## a-In–Ga–Zn–O with cation ratio In:Ga:Zn = 5:1:3, O vacancy with one H 2.3 Å away (charge 0; as H on metal; the missing O was bonded to 3 In and 1 Zn; the metals nearest to the vacant site are In at 1.9 Å, In at 2.0 Å, In at 2.7 Å, Zn at 2.7 Å and In at 3.4 Å)
HSE06 results
remark: not checked against measurements; a learned potential made the glass; the structure isn't a minimum in HSE06
energy relative to the mean of the two neighbouring charge states (positive if this form is never stable): 1.44 eV

## bulk SiGe (F-43m) in which O substitutes for 6.25% of the Si (N_O = 1.5×10²¹ cm⁻³), ordered alloy, periodic array of neutral dopants, at the undoped r2SCAN lattice, site symmetry mm2, no spin-orbit coupling
r2SCAN results
remark: not checked against measurements; the host is distorted throughout the cell; another form is close in energy, and other methods may prefer it; its carriers are neither clearly free nor bound
shift of the valence band edge on doping (aligned at the host's cores): -0.195 eV
spectral weight kept by the valence band edge: 68 %
share of the valence band edge on O: 3.0 %
shift of the conduction band edge on doping (aligned at the host's cores): 0.319 eV
spectral weight kept by the conduction band edge: 75 %
share of the conduction band edge on O: 3.2 %

## MgZnO2 (Pmc21) with Ga on 3.12% of the Zn sites (6.6×10²⁰ cm⁻³), ordered alloy, periodic array of neutral dopants, at the undoped r2SCAN lattice, no spin-orbit coupling
TASK on r2SCAN geometries results
remark: the same calculation in HSE06 missed its lab check
calculated change in the band gap on doping (between the host-like band edges): -0.098 eV

## GaN (gallium(III) nitride), As_N-Be_Ga pair, charge 0, spin 1/2, about Cs symmetry, nucleus: Be with 3 N at 1.73 Å and 1 As at 2.28 Å, part of the defect, 2.28 Å from the atom with the most spin
PBEsol on HSE06 geometries results
isotropic ⁹Be hyperfine coupling a: 1.33 MHz
axial ⁹Be hyperfine coupling b (A∥ = a + 2b): -1.23 MHz
quadrupole coupling eQVzz/h of ⁹Be: 1.46 MHz
net spin on the atom (in its Voronoi cell): 0.067 electrons

## 4H-SiC (P63mc), As on Si's site next to a vacancy of Si, on the hexagonal site of Si and the quasi-cubic site of Si, net spin 2 μB at charge +1 and 3 μB at charge 0, in a metastable form at charge +1
HISS results
remark: the same atoms are lower as another defect; may be a broken-symmetry spin state; the spin is unsure; such barriers missed their lab check, and real ones can be far lower
classical capture barrier from the configuration-coordinate curves (hole capture at charge 0): 0.44 eV
Marcus capture barrier (hole capture at charge 0): 0.51 eV

## monoclinic ZrO2 (P21/c), interstitial C, net spin 0 μB at charge +4 and 1 μB at charge +3, in a metastable form at charge +3
HSE06 results
remark: one charge is never the lowest (negative U); the host also self-traps holes; such energies were too low in their lab check
vertical emission energy if radiative (hole capture at charge +3): 1.09 eV
vertical photoionization energy (hole release from charge +4): 4.66 eV

## gaseous GeCl4(NHMe2), name: tetrachloro(dimethylamine)germanium
G0W0@ωB97X-D3(BJ)//ωB97X-D3(BJ) results
remark: not checked against measurements
binding energy of occupied level 14 (counted from the highest, with levels of like energy grouped): 22.4 eV
binding energy of occupied level 15 (counted from the highest, with levels of like energy grouped): 24.0 eV
binding energy of occupied level 16 (counted from the highest, with levels of like energy grouped): 24.0 eV
binding energy of occupied level 17 (counted from the highest, with levels of like energy grouped): 25.0 eV
binding energy of occupied level 18 (counted from the highest, with levels of like energy grouped): 25.9 eV
binding energy of occupied level 19 (counted from the highest, with levels of like energy grouped): 30.0 eV

## interstitially incorporated Y in amorphous Cu₅₀Ta₅₀, relaxed from the largest voids, mean over sites
r2SCAN results
remark: this method missed its lab check; a learned potential made the glass; other atoms move most in some hops; single hops understate the barrier to diffusion
barrier of the easiest single hop: 1.80 eV

## heavily titanium-doped silicon (Fd-3m, 3.12% of sites substituted, 1.5×10²¹ cm⁻³), periodic array of neutral dopants, at the undoped r2SCAN lattice, no spin-orbit coupling
r2SCAN results
remark: not checked against measurements
shift on doping of the lowest level into which the valence band edge splits: -0.202 eV
spectral weight of the lowest level into which the valence band edge splits: 81 %
shift on doping of the second-lowest level into which the valence band edge splits: 2.176 eV
spectral weight of the second-lowest level into which the valence band edge splits: 8 %

## CHCCHCHCO adsorbed on the Ir (100) facet
rev-vdW-DF2 results
shortest bond from adsorbate C to surface Ir: 2.03 Å
C-H bond length within the adsorbate: 1.10 Å
longest C-C bond length within the adsorbate: 1.52 Å
C-O bond length within the adsorbate: 1.20 Å

## monoclinic hafnia, Mn_Hf center, charge -2, 5 unpaired electrons
PBEsol results
distance from Mn to O (the nearest O): 2.05 Å
stretching force constant between Mn and O (the nearest O): 3.7 eV/Å²
distance from Mn to O (the 2nd nearest O): 2.07 Å
stretching force constant between Mn and O (the 2nd nearest O): 2.9 eV/Å²
distance from Mn to O (the 3rd nearest O): 2.18 Å
stretching force constant between Mn and O (the 3rd nearest O): 0.9 eV/Å²

## Al₇BN₈ (Cm, #8), Co_Al center, an ordered alloy, on the 4b site with 4 N neighbours at a mean 1.90 Å
DD-RSH-CAM results
remark: this method missed its lab check
highest stable charge: 3 e

## bare W(110), C atom (bonded to 2 H, C and I) of intact adsorbed EtI, coverage 0.88 per nm²
r2SCAN on r2SCAN+rVV10 geometries results
remark: at best metastable, as a reacted form is lower
Bader charge of C (ground state): -0.17 e
Bader charge of C (with the core hole, counting its charge): -1.12 e
adsorbate's gain of Bader electrons with the core hole (which overstates the charge transfer): 0.90

## the reaction Al(CH3)(Cp)* → Al(CH3)* + (Cp)* on Al/Co-terminated CoAl(110)
harmonic transition-state theory on rev-vdW-DF2 results
remark: this method missed its lab check on barriers; an adsorbate's ring lies on the surface, and has nearly left its metal
log10 of the forward rate constant in s⁻¹ (200 °C): 7.6
log10 of the forward rate constant in s⁻¹ (300 °C): 8.6
log10 of the forward rate constant in s⁻¹ (400 °C): 9.3

## an O vacancy near the interface of amorphous La2O3 on amorphous HfO2, 1.2 Å into the amorphous La2O3 from interface 1, at a site bonded to 1 Hf + 3 La
HSE06 results
remark: one site in one model; this method missed its lab check
isotropic Hf-177 hyperfine coupling of the atom with the most spin (charge state +1): 177.0 MHz

## a-HfO₂/a-In₂O₃ stack, O atom (bonded to 4 In at 2.10 to 2.17 Å; 3.0 Å from the defect's centre; 2.4 Å into the amorphous In2O3 from the interface) at an O vacancy with added N (charge -1; at the interface) in a stack
HSE06 ΔSCF results
remark: atoms' shifts narrowly missed their lab check; one small model of the interface
core-level O 1s binding-energy shift (relative to the mean line inside the amorphous In2O3 without the defect): -0.76 eV